Relaxed structures from a DFT study of Mg on Hf's site at the coherent twin boundary through the cations on (111) in HfN (Fm-3m)

They can include metastable forms and reference structures, such as a clean host or a free molecule. Learned potentials proposed many of the starting structures, and made any amorphous part.

A guest at one site (Hf125MgN126), relaxed in r2SCAN:
252
Lattice="9.6 0 0 -4.8 8.3139 0 0 0 36.7369" pbc="T T T"
Mg 1.6 0.924 1.234
Hf 6.4 3.695 1.248
Hf 1.6 6.466 1.234
Hf 4.786 0.924 1.253
Hf 8.014 0.924 1.253
Hf 0.007 3.683 1.253
Hf 3.193 3.683 1.253
Hf -1.607 6.478 1.253
Hf 4.807 6.478 1.253
N 0.022 1.835 2.53
N 3.178 1.835 2.53
N 6.4 1.843 2.535
N -1.596 4.621 2.535
N 1.6 4.619 2.54
N 4.796 4.621 2.535
N -3.2 7.415 2.53
N 0.001 7.39 2.54
N 3.199 7.39 2.54
Hf 0.01 0.006 3.828
Hf 3.19 0.006 3.828
Hf 1.6 2.759 3.828
Hf 0.004 5.545 3.84
Hf 3.196 5.545 3.84
Hf 1.6 8.309 3.84
Hf 4.83 2.789 3.852
Hf 7.97 2.789 3.852
Hf 6.4 5.508 3.852
N 1.6 0.924 5.172
N 4.791 0.925 5.167
N 8.009 0.925 5.167
N 0.004 3.687 5.167
N 3.196 3.687 5.167
N 6.4 3.695 5.203
N -1.605 6.474 5.167
N 1.6 6.466 5.174
N 4.805 6.474 5.167
Hf 0.003 1.846 6.47
Hf 3.197 1.846 6.47
Hf 6.4 1.851 6.463
Hf -1.603 4.617 6.463
Hf 1.6 4.625 6.468
Hf 4.803 4.617 6.463
Hf -3.2 7.393 6.47
Hf 0.005 7.387 6.468
Hf 3.195 7.387 6.468
N 3.201 -0.001 7.723
N 6.4 0.001 7.726
N 9.599 -0.001 7.723
N -1.6 2.771 7.724
N 1.6 2.773 7.723
N 4.8 2.771 7.724
N -3.2 5.543 7.724
N -0.001 5.542 7.726
N 3.201 5.542 7.726
Hf 1.6 0.924 9.116
Hf 4.8 0.923 9.114
Hf 8 0.923 9.114
Hf 0 3.695 9.114
Hf 3.2 3.695 9.114
Hf 6.4 3.695 9.119
Hf -1.6 6.466 9.114
Hf 1.6 6.466 9.116
Hf 4.8 6.466 9.114
N 3.201 0 10.507
N 6.4 0 10.507
N 9.599 0 10.507
N -1.599 2.771 10.507
N 1.6 2.772 10.507
N 4.799 2.771 10.507
N -3.2 5.544 10.507
N 0 5.543 10.507
N 3.2 5.543 10.507
Hf 0 1.847 11.77
Hf 3.2 1.847 11.77
Hf 6.4 1.847 11.769
Hf -1.6 4.619 11.769
Hf 1.6 4.619 11.772
Hf 4.8 4.619 11.769
Hf -3.2 7.39 11.77
Hf 0 7.39 11.772
Hf 3.2 7.39 11.772
N 1.6 0.924 13.06
N 4.8 0.925 13.061
N 8 0.925 13.061
N -0.001 3.695 13.061
N 3.201 3.695 13.061
N 6.4 3.695 13.059
N -1.601 6.466 13.061
N 1.6 6.466 13.061
N 4.801 6.466 13.061
Hf 0.001 0 14.391
Hf 3.199 0 14.391
Hf 6.4 0 14.391
Hf -1.601 2.772 14.391
Hf 1.6 2.771 14.391
Hf 4.801 2.772 14.391
Hf -3.2 5.542 14.391
Hf 0 5.543 14.391
Hf 3.2 5.543 14.391
N 0 1.848 15.699
N 3.2 1.848 15.699
N 6.4 1.847 15.699
N -1.6 4.619 15.699
N 1.6 4.619 15.699
N 4.8 4.619 15.699
N -3.2 7.39 15.699
N 0.001 7.39 15.699
N 3.199 7.39 15.699
Hf 1.6 0.924 16.996
Hf 4.8 0.924 16.996
Hf 8 0.924 16.996
Hf 0 3.695 16.996
Hf 3.2 3.695 16.996
Hf 6.4 3.695 16.995
Hf -1.6 6.467 16.996
Hf 1.6 6.466 16.997
Hf 4.8 6.467 16.996
N 0 0 18.305
N 3.2 0 18.305
N 6.4 0 18.306
N -1.601 2.772 18.305
N 1.6 2.771 18.305
N 4.801 2.772 18.305
N -3.2 5.542 18.305
N 0 5.543 18.306
N 3.2 5.543 18.306
Hf 0 1.847 19.616
Hf 3.2 1.847 19.616
Hf 6.4 1.848 19.616
Hf -1.6 4.619 19.616
Hf 1.6 4.618 19.616
Hf 4.8 4.619 19.616
Hf -3.2 7.39 19.616
Hf -0.001 7.39 19.616
Hf 3.201 7.39 19.616
N 1.6 0.924 20.914
N 4.8 0.923 20.913
N 8 0.923 20.913
N 0 3.695 20.913
N 3.2 3.695 20.913
N 6.4 3.695 20.914
N -1.6 6.467 20.913
N 1.6 6.466 20.915
N 4.8 6.467 20.913
Hf 0 0 22.22
Hf 3.2 0 22.22
Hf 6.4 0.001 22.22
Hf -1.6 2.771 22.219
Hf 1.6 2.771 22.22
Hf 4.8 2.771 22.219
Hf -3.2 5.543 22.219
Hf -0.001 5.542 22.22
Hf 3.201 5.542 22.22
N -0.001 1.848 23.551
N 3.201 1.848 23.551
N 6.4 1.847 23.551
N -1.6 4.619 23.551
N 1.6 4.62 23.55
N 4.8 4.619 23.551
N -3.2 7.389 23.551
N 0.001 7.39 23.55
N 3.199 7.39 23.55
Hf 1.6 0.924 24.841
Hf 4.8 0.924 24.842
Hf 8 0.924 24.842
Hf 0 3.695 24.842
Hf 3.2 3.695 24.842
Hf 6.4 3.695 24.842
Hf -1.6 6.466 24.842
Hf 1.6 6.466 24.841
Hf 4.8 6.466 24.842
N 0 0 26.106
N 3.2 0 26.106
N -1.599 2.771 26.105
N 1.6 2.771 26.106
N 4.8 2.771 26.105
N -3.2 5.543 26.105
N 0.001 5.543 26.105
N 3.199 5.543 26.105
N 1.6 8.313 26.105
Hf 0 1.848 27.496
Hf 3.2 1.848 27.496
Hf 6.4 1.848 27.497
Hf -1.6 4.619 27.497
Hf 1.6 4.619 27.496
Hf 4.8 4.619 27.497
Hf -3.2 7.39 27.496
Hf 0 7.39 27.496
Hf 3.2 7.39 27.496
N 0 0 28.888
N 3.2 0 28.888
N 6.4 0.002 28.888
N -1.601 2.772 28.886
N 1.6 2.771 28.888
N 4.801 2.772 28.886
N -3.2 5.541 28.886
N -0.002 5.541 28.888
N 3.202 5.541 28.888
Hf 1.6 0.924 30.15
Hf 4.799 0.927 30.144
Hf 8.001 0.927 30.144
Hf -0.002 3.693 30.144
Hf 3.202 3.693 30.144
Hf -1.603 6.466 30.144
Hf 1.6 6.466 30.135
Hf 4.803 6.466 30.144
Hf 6.4 3.695 30.154
N -0.001 1.848 31.441
N 3.201 1.848 31.441
N 6.4 1.843 31.436
N -1.596 4.621 31.436
N 1.6 4.623 31.439
N 4.796 4.621 31.436
N -3.2 7.389 31.441
N 0.004 7.388 31.439
N 3.196 7.388 31.439
Hf 0.001 0.001 32.775
Hf 3.199 0.001 32.775
Hf 6.4 0.008 32.778
Hf -1.6 2.771 32.771
Hf 1.6 2.77 32.775
Hf 4.8 2.771 32.771
Hf -3.2 5.542 32.771
Hf -0.007 5.539 32.778
Hf 3.207 5.539 32.778
N 1.6 6.466 34.045
N 1.6 0.924 34.079
N 4.793 0.923 34.081
N 8.007 0.923 34.081
N 0.004 3.689 34.081
N 3.196 3.689 34.081
N 6.4 3.695 34.08
N -1.603 6.473 34.081
N 4.803 6.473 34.081
Hf 0.006 1.844 35.379
Hf 3.194 1.844 35.379
Hf 6.4 1.843 35.37
Hf -1.596 4.621 35.37
Hf 1.6 4.64 35.354
Hf 4.796 4.621 35.37
Hf -3.2 7.397 35.379
Hf 0.019 7.379 35.354
Hf 3.181 7.379 35.354
N 0.016 0.009 36.689
N 3.184 0.009 36.689
N 6.4 0.004 36.68
N -1.6 2.771 36.678
N 1.6 2.753 36.689
N 4.8 2.771 36.678
N -3.2 5.543 36.678
N -0.003 5.541 36.68
N 3.203 5.541 36.68
